Simulation summary

BiCuTe2 in R3m, temperature: 300, bands: hse06, doping: 20
functional: Boltzmann transport at a constant relaxation time (r²SCAN's bands fitted to HSE06's, with spin-orbit coupling)
peak power factor with holes at 300 K for 10 fs: 9.9 μW/(cm K²)
peak power factor with holes at 300 K for 10 fs along the best axis: 12.0 μW/(cm K²)
ratio of the best axis's peak power factor with holes at 300 K to the worst axis's at that doping: 1.3

HfTeSe in P2/m, temperature: 300, bands: hse06, doping: 20
functional: Boltzmann transport at a constant relaxation time (r²SCAN's bands fitted to HSE06's, with spin-orbit coupling)
peak power factor with holes at 300 K for 10 fs: 6.0 μW/(cm K²)
peak power factor with holes at 300 K for 10 fs along the best axis: 14.1 μW/(cm K²)
ratio of the best axis's peak power factor with holes at 300 K to the worst axis's at that doping: 421.4

HgTe in F-43m
functional: Boltzmann transport at a constant relaxation time (r²SCAN's bands fitted to HSE06's, with spin-orbit coupling)
peak power factor with holes at 300 K for 10 fs: 3.8 μW/(cm K²)
peak power factor with holes at 300 K for 10 fs along the best axis: 3.8 μW/(cm K²)
Seebeck coefficient without doping at 300 K: -61 μV/K
conductivity mass with 10²⁰ holes per cm³ at 300 K: 0.48 mₑ
Seebeck coefficient with 10²⁰ holes per cm³ at 300 K from the bands alone: 78 μV/K
ratio of the best axis's peak power factor with holes at 300 K to the worst axis's at that doping: 1.0